Calculated properties

Q: What does r2SCAN ΔSCF give for a Be atom occupying an Al lattice site (BeAl) in alpha-Al$_{2}$O$_{3}$ (charge -1, atom: Al with 6 O at 1.87 to 1.95 Å, 3.1 Å from the defect) (remark: such values missed their lab check, which had only other elements)?
A: The core-level Al 2p binding-energy shift (relative to the perfect crystal) is -0.96 eV, the initial-state part of the Al 2p shift (relative to the perfect crystal) is -0.99 eV and the final-state (screening) part of the Al 2p shift (relative to the perfect crystal) is 0.03 eV.